Simulation summary

YSbO3 (R3m)
functional: MACE-MPA-0+D3(BJ) (machine-learned potential)
remark: doubtful: the cell's symmetry or starting geometry may have kept it from a lower structure
E_form: -2.61 eV/atom

Pb3Sn4GeSe2Te6 (Pm)
functional: DFT (r2SCAN)
remark: doubtful: it includes the strain energy of another functional's geometry
E_form: -0.33 eV/atom

ordered CoAl0.5Ga1.5 (Pn-3m)
functional: WC
remark: doubtful: it includes the strain energy of another functional's geometry
E_form: -0.22 eV/atom

C15 Ir2La
functional: DFT (r2SCAN)
E_form: -0.78 eV/atom

LaZn2GaGe (Imm2)
functional: r2SCAN+SOC
E_form: -0.53 eV/atom

InAlGa6As6Sb2 (Pm)
functional: vdW-DF3-opt2
remark: doubtful: it includes the strain energy of another functional's geometry
E_form: -0.24 eV/atom

NiSc2La (P4/mmm)
functional: DFT-PBEsol
E_form: -0.20 eV/atom

MgCd3Ge2 (Pn-3m)
functional: hybrid DFT (HSE06)
remark: doubtful: it includes the strain energy of another functional's geometry
E_form: -0.01 eV/atom

GdNiAl (P-62m)
functional: hybrid DFT (HSE06)
remark: doubtful: it includes the strain energy of another functional's geometry
E_form: -0.55 eV/atom

BiLaO2IBr (Imm2)
functional: vdW-DF-C09
remark: doubtful: it includes the strain energy of another functional's geometry
E_form: -2.29 eV/atom

Y8C2SeS3 (C2/m)
functional: DFT (r2SCAN)
E_form: -1.51 eV/atom

Heusler PbPd2Sc
functional: r2SCAN-L
E_form: -0.63 eV/atom